Formula & System & Theory & Remark & Calculated dopant-induced band-gap change ΔEg between host-derived band edges [eV] \\
\hline
Si₃Ge (space group P-4m2) with 12.5% of the Ge atoms replaced by In (1.5×10²¹ cm⁻³) & atomically ordered alloy, neutral dopants on a regular lattice, r2SCAN cell of the dopant-free crystal, SOC off & TASK on r2SCAN geometries & the same calculation in HSE06 missed its lab check & -0.203 \\
ZnO (P63mc) with Br on 6.25% of the O sites (2.6×10²¹ cm⁻³) & periodic array of neutral dopants, at the undoped r2SCAN lattice, no spin-orbit coupling & LAK on r2SCAN geometries & the same calculation in HSE06 missed its lab check & -0.013 \\
As-substituted 4H-SiC (P63mc, dopant concentration 7.6×10²⁰ cm⁻³, 1.56% of Si positions) & periodic neutral impurity centers of 3m symmetry, pseudo-cubic site with a first shell of 4 C, pristine r2SCAN lattice vectors, non-SOC calculation & DFT-r2SCAN & the same calculation in HSE06 missed its lab check; another form is close in energy, and other methods may prefer it & -0.031 \\
InAs (F-43m) with Ge on 6.25% of the In sites (1.1×10²¹ cm⁻³) & periodic array of neutral dopants, at the undoped r2SCAN+rVV10 lattice, no spin-orbit coupling & HSE06 on r2SCAN geometries & this method missed its lab check & -0.236 \\
Te-doped InAs (F-43m, 6.6×10²⁰ cm⁻³, 3.7% of As sites substituted) & regular array of uncharged dopant atoms, r2SCAN+rVV10-optimized cell of the undoped host, spin-orbit effects omitted & HSE06 on r2SCAN geometries & this method missed its lab check & 0.012 \\
aluminum-doped R3m InGaZnO₄ with a dopant concentration of 1.4×10²¹ cm⁻³ (11.1% of the indium sites) & gallium and zinc occupying different crystal layers, neutral dopant superlattice, r2SCAN cell parameters of the undoped host, SOC excluded & LAK on r2SCAN geometries & the same calculation in HSE06 missed its lab check & 0.002 \\
P-substituted 4H-SiC (P63mc, 2.78% of Si atoms replaced, dopant density 1.3×10²¹ cm⁻³) & periodic neutral impurity centers of 3m symmetry, pseudo-cubic site with a first shell of 4 C, pristine r2SCAN lattice vectors, non-SOC calculation & TASK on r2SCAN geometries & the same calculation in HSE06 missed its lab check; another form is close in energy, and other methods may prefer it & -0.046 \\
Si (Fd-3m) with N on 1.85% of the Si sites (9.2×10²⁰ cm⁻³) & periodic array of neutral dopants, at the undoped r2SCAN lattice, site symmetry 3m, no spin-orbit coupling & TASK on r2SCAN geometries & not checked against measurements; another form is close in energy, and other methods may prefer it; other states lie between the host-like edges & 0.042 \\